Computed values

freestanding HfO₂ membrane with (110) faces and 8 cation layers, derived from the polar oIII polymorph (Pca2_1), polar direction c, at the film's own equilibrium in-plane lattice, areas of the bulk-truncated cell, no surface passivation | r2SCAN+rVV10 (remark: not checked against measurements) | mean metal–ligand bond distance ⟨d⟩ in metal layer 1 numbered from the surface and averaged over the two faces 2.062 angstrom | mean metal–ligand bond distance ⟨d⟩ in metal layer 2 numbered from the surface and averaged over the two faces 2.128 angstrom | mean metal–ligand bond distance ⟨d⟩ in metal layer 3 numbered from the surface and averaged over the two faces 2.128 angstrom | mean metal–ligand bond distance ⟨d⟩ in metal layer 4 numbered from the surface and averaged over the two faces 2.133 angstrom
gaseous Hf(CH3O)Cl3 | ωB97X-D3(BJ) | magnitude of the dipole moment 3.44 D
InGaZnO₄ quenched into the amorphous state at 3 K ps⁻¹, O atom (neighbours Ga at 1.81 Å (which has 3 O), Zn at 1.96 Å (4 O), In at 2.19 Å (6 O); 3.05 Å from the defect) at an O vacancy (charge +1; the missing O was bonded to 2 Ga and 1 Zn; nearest metals Ga at 1.8 Å, Zn at 2.0 Å, Ga at 2.6 Å, Ga at 3.0 Å and Zn at 3.5 Å) | LAK on r2SCAN geometries (remark: a learned potential made the glass; this form is never the stable one in HSE06) | N_s↑ − N_s↓ in the atom's PAW sphere 0.007 electrons | p spin population ρ_p inside the atom's PAW sphere 0.072 electrons
amorphous In-Ga-Zn oxide (In:Ga:Zn = 4:2:3), O atom (bonded to 2 In and 2 Zn at 2.02 to 2.24 Å), defect-free, quenched sample 4 | LAK on r2SCAN geometries (remark: such values missed their lab check; a learned potential made the glass; the sign means little, as η is near 1) | ¹⁷O C_Q -2.49 MHz
breaking of the In-As bond in a cluster model of InAs, In(OH)₂(H₂O)-AsH₂, on reaction with H₂SO₄ in the aqueous phase, microsolvated by 3 additional H2O, c(preassociated etchant) = 1 mol/L, entering ligand first adds to the metal center | r2SCAN-D4/SMD//B3LYP-D4 (remark: this method missed its lab check; the change with temperature is unreliable; the metal has fewer neighbors than in many solids, so may react far more easily than its film; the metal may hold too few waters; ωB97M-V's barriers on metals are below measured ones) | common logarithm of the transition-state theory (TST) rate per bond per second with 1 molar pre-associated etchant at 80 °C -0.2 | common logarithm of the transition-state theory (TST) rate per bond per second with 1 molar pre-associated etchant at 160 °C 2.5
clean GaN(0001)-2×2 with Ga adatoms, reaction SiH4(g) → SiH3* + H* (dissociative adsorption; SiH3 goes to the Ga adatom and H to the Ga rest atom) at an adatom and the nearest rest atom (bare Ga and bare Ga), 1.05 nm² cell | ωB97M-V//r2SCAN+rVV10 (remark: not checked against measurements; other bonds change too; the product isn't quite the equation's) | ΔE_rxn from the separated reactants to the product -1.47 eV
gaseous CF3COOH, name: trifluoroacetic acid | binary-encounter-Bethe (BEB) theory on Hartree-Fock orbitals with an ωB97M-V threshold (remark: not checked against measurements) | electron-impact ionisation rate coefficient for Maxwellian electrons at kT = 2 eV 2.9e-17 m³/s | electron-impact ionisation rate coefficient for Maxwellian electrons at kT = 3 eV 3.7e-16 m³/s | electron-impact ionisation rate coefficient for Maxwellian electrons at kT = 5 eV 3.8e-15 m³/s | electron-impact ionisation rate coefficient for Maxwellian electrons at kT = 10 eV 3.1e-14 m³/s
the gas-phase ligand exchange Cu(iPr-amd) + AlH(CH3)2 → CuH + Al(iPr-amd)(CH3)2, iPr-amd: N,N'-diisopropylacetamidinate | ωB97M-V//ωB97X-D3(BJ) (remark: not checked against measurements) | H(TS) − ΣH(isolated starting reactants) at 298 K for step 2 of 2 on the singlet path -225.8 kJ mol⁻¹
MoSi₂ [I4/mmm], C11b structure, (110)[11̄1] shear, all other stress components relaxed | DFT (r2SCAN) | stiffness of the softest long-wavelength acoustic mode at a shear strain of 21% 49.0 GPa
the aqueous equilibrium [WOF2(OH)(H2O)2] + HF ⇌ [WOF3(H2O)2] + H2O | r2SCAN-D4/SMD//B3LYP-D4 with no outer waters (remark: not checked against measurements, and ωB97M-V/SMD's mean absolute error on binding constants is 8.1 log units) | log_10 K (25 °C) 6.9
decomposition of surface-bound CHCHC to surface-bound CCHC and hydrogen adatom on Ni(111) | r2SCAN+rVV10//rev-vdW-DF2 (remark: the same calculation in rev-vdW-DF2 missed its lab check) | reaction barrier measured from the adsorbed reactant 0.82 eV
CsCl-type CaPd [Pm-3m], r2SCAN structure | LAK | specific Sharvin conductance, (001) plane 0.411 ×10¹⁵ S/m² | specific Sharvin conductance, (110) plane 0.462 ×10¹⁵ S/m² | specific Sharvin conductance, (111) plane 0.470 ×10¹⁵ S/m²
N occupying the oxygen site in amorphous 4:1:1 In-Ga-Zn oxide, on a fourfold-coordinated O site with In neighbors at 2.05, 2.18, 2.26 and 2.46 Å in the defect-free host | HSE06 (relaxed in HSE06) (remark: a learned potential made the glass; not checked against measurements, and a related check on crystals missed; one site in one model) | transition level ε(+/0) measured down from the CBM 0.55 eV | transition level ε(0/-) measured down from the CBM 0.23 eV | transition level ε(+/-) measured from the VBM 1.88 eV | transition level ε(+/0) measured from the VBM 1.72 eV | transition level ε(0/-) measured from the VBM 2.04 eV
*SiIOH → *OH + *SiI on the Si-terminated (112) facet of tetragonal-phase WSi₂ | optB88-vdW//rev-vdW-DF2 (remark: the same calculation in rev-vdW-DF2 missed its lab check) | reaction barrier measured from the adsorbed reactant 0.43 eV
Ru(0001) (clean surface), inhibitor layer of dichlorodimethylsilane (bound by SiMe2Cl2 → SiC2H5Cl2* + ½ H2), 1.57 nm² surface unit cell | r2SCAN+rVV10 (remark: this method missed its lab check on layers' densities and losses; a denser layer of further products may form; a molecule has in effect broken) | incremental reaction energy per molecule from 1.9 to 2.5 molecules per nm² -0.75 eV
gas-phase dissociative ionization e⁻ + Nb(NtBu)Br → NbBr + NtBu⁺ (rearranged) + 2 e⁻ | ωB97M-V//ωB97X-D3(BJ) (remark: not checked against measurements) | minimum energy thermochemically required for the reaction at 0 K 11.31 eV
Mo adatom on O-precovered Mo(110) (8.0 O/nm²), 1.12 nm² surface supercell | rev-vdW-DF2 | shortest Mo_ads–Mo_surf distance 2.42 angstrom
reaction [Zn(H₂O)₆]²⁺ + C₆H₅O₇³⁻ ⇌ [Zn(C₆H₅O₇)(H₂O)₃]⁻ + 3 H₂O in aqueous solution, ligand, in any protonation state: citrate | r2SCAN-D4/SMD//B3LYP-D4 with 12 explicit outer waters (remark: the same calculation in ωB97M-V/SMD missed its lab check; the method's mean absolute error on like measurements is 1.9 log units) | lg K for complex formation at 25 °C 12.9
non-crystalline In–Ga–Zn oxide with [In]:[Ga]:[Zn] = 3:1:2, In atom (bonded to 5 O; to 6 O without the defect; 3.42 Å from the defect) at interstitial H (charge +1; as a hydroxyl; nearest metals In at 2.6 Å, In at 2.6 Å, In at 2.7 Å, Ga at 2.8 Å and Ga at 2.9 Å) | DFT (r2SCAN) (remark: not checked against measurements; a learned potential made the glass; without the cell's charged background, about 0.2 eV higher per unit of positive charge; with the core hole its sign may differ) | In 1s binding energy shift in the initial-state approximation, relative to the In mean in the pristine film 0.19 eV | initial-state In 1s core-level shift (CLS) from the same atom's binding energy in the pristine structure 0.00 eV
addition RuO₄(g) + SiH₄(g) → RuH(O)₃(SiH₃O)(g) | PW6B95-D3(BJ)//ωB97X-D3(BJ) (remark: not checked against measurements; a species has a lower, rearranged form) | enthalpy change of the reaction at 298 K 11.8 kJ mol⁻¹
an adlayer of Cp on Al/Co-terminated CoAl(110), 0.91 nm² cell | optB88-vdW//rev-vdW-DF2 (remark: not checked against measurements) | ΔE_f per adsorbate at 1.1 nm^-2 vs. CH₄(g) and H₂(g), mean 4.77 eV | ΔE_f per adsorbate at 2.2 nm^-2 vs. CH₄(g) and H₂(g), mean 4.73 eV | ΔE_f per adsorbate at 3.3 nm^-2 vs. CH₄(g) and H₂(g), mean 5.03 eV | ΔE_f per adsorbate at 4.4 nm^-2 vs. CH₄(g) and H₂(g), mean 5.13 eV
amorphous TiO2 with 4.1 OH per nm², reaction Ru(dmbd)(CO)3 → Ru(dmbd)(CO)2* + CO (Ru(dmbd)(CO)3 = tricarbonyl(2,3-dimethylbutadiene)ruthenium), 1.46 nm² cell | r2SCAN+rVV10 (remark: one patch of a glass that a learned potential made) | Ru–O separation at the saddle point for the bond that forms 2.57 angstrom | d_TS(Ru–C) of the bond cleaved in the reaction 2.57 angstrom | minimum possible magnitude of the transition state's imaginary frequency 86 1/cm | zero-point vibrational energy (ZPVE) correction to the transition-state energy vs separated reactants -0.03 eV
amorphous In-Ga mixed oxide with a molar In-to-Ga ratio of 2:1, In atom (with a share of the trapped electrons; neighbours O at 2.19, 2.30, 2.31, 2.38 and 2.53 Å; nearest metal In at 3.03 Å; 1.86 Å from the defect) at an O vacancy (charge 0; the missing O was bonded to 4 In; nearest metals In at 1.9 Å, In at 2.1 Å, In at 2.2 Å, In at 2.6 Å and In at 3.6 Å) | LAK on r2SCAN geometries (remark: such values missed their lab check, which had only other elements; a learned potential made the glass; it may ionize in a larger cell) | ¹¹⁵In NMR quadrupolar coupling parameter C_Q 202 MHz | electric-field-gradient (EFG) asymmetry η 0.38
gas-phase ion-pair formation e⁻ + Ge(OH)(Me-amd) → Ge(OH)⁺ + Me-amd⁻ + e⁻, Me-amd: N,N'-dimethylacetamidinato | PBE0-D3(BJ)//ωB97X-D3(BJ) (remark: not checked against measurements) | minimum energy thermochemically required for the reaction at 0 K 8.95 eV
SiBr₃N(CH₃)₂ adsorbed on the Si-terminated C54 TiSi₂(111) surface | r2SCAN+rVV10//rev-vdW-DF2 (remark: the same calculation in rev-vdW-DF2 missed its lab check) | adsorption energy (negative values indicate binding) -0.74 eV | E_form relative to CH₄, NH₃, SiH₄, HBr and H₂ gases -1.59 eV
β-Si₃N₄(0001) with 6.0 × 10¹⁴ cm⁻² OH and 6.0 × 10¹⁴ cm⁻² NH, reaction N-H* + Hf(NMe2)4 → N-Hf(NMe2)3* + HNMe2 (Hf(NMe2)4 = tetrakis(dimethylamido)hafnium) at a full inhibitor layer of bis(dimethylamino)dimethylsilane (bound by SiMe2(NMe2)2 + H* → SiC4H12N* + C2H7N; 2.0 per nm²), less one molecule per cell,, 1.50 nm² slab cell, gas phase at 10 Pa | transition-state theory on ωB97M-V//r2SCAN+rVV10 (remark: not checked against measurements; an unconfirmed saddle; other bonds change too; the slab has a lower form; with estimated vibrations) | log10 of the net turnover frequency in s⁻¹ at 150 °C, neglecting competing reactions -11.4 | log10 of the net turnover frequency in s⁻¹ at 250 °C, neglecting competing reactions -9.7 | log10 of the net turnover frequency in s⁻¹ at 350 °C, neglecting competing reactions -8.6
Nb₃Al [Pm3̄n], oxygen displaced off-center from the niobium lattice site | DFT (r2SCAN) (remark: the lattice has imaginary phonons in one or more functionals; may depend on the cell's size) | relaxation volume in a 216-site supercell -1.4 Å3 | nearest defect atom–Al distance 2.07 angstrom | off-centre displacement of the O defect atom from its site 1.46 angstrom | Bader net charge of the oxygen atom forming the defect -1.41 e
gaseous YBr3, name: yttrium tribromide | ωB97M-V without VV10//ωB97X-D3(BJ) | permanent electric dipole moment 0.00 D
an O vacancy with added H near the interface of amorphous SiO2 on amorphous InGaZnO4 (model 2), 1.7 Å into the amorphous SiO2 from interface 1 | hybrid DFT (HSE06) (remark: one site in one model; includes a wider rearrangement of the stack; its depth differs with its charge; not checked against measurements) | energy to release H to an interstitial site 5.0 Å into amorphous SiO₂, Fermi level at the CBM of amorphous InGaZnO₄ 1.07 eV
otherwise clean silicon (001)-(2×1) surface, reaction BH2* → BH* + H* (decomposition of an adsorbed fragment; the group's H moves to a surface Si atom that is three or more bonds from its site, and its B atom bonds to a surface Si atom that is two bonds from its site) at neighbouring atoms of two dimers in one row (Si-BH2 and Si-H), surface cell area 2.36 nm² | RPBE//r2SCAN+rVV10 (remark: r2SCAN+rVV10 missed its lab check on barriers; a state with two lone dangling bonds may have a lower, spin-polarized form; the reference surface isn't in its lowest form; the surface rearranged as it relaxed) | activation barrier 1.36 eV | reverse activation energy 1.98 eV
aqueous cleavage of the Si-Si bond of Si(AsH2)(SiH3)(OH)-SiH3 (a cluster model of silicon with arsenic) by HF2⁻, explicit solvation by 3 further H2O, 1 mol dm⁻³ etchant, by an associative mechanism | LC-ωPBE-D3(BJ)/SMD//B3LYP-D4 (remark: this method missed its lab check) | largest free energy barrier at 25 °C measured from the reactants or any preceding minimum 93.2 kJ mol⁻¹ | log10 k (Eyring, per bond, k in s⁻¹, 25 °C, 1 M etchant) -3.5
ion-pair production in the gas phase (e + InCl₂(OSiH₃) → InCl(OSiH₃)⁺ + Cl⁻ + e) | CCSD(T)//ωB97X-D3(BJ) (remark: not checked against measurements) | minimum energy thermochemically required for the reaction at 0 K 8.08 eV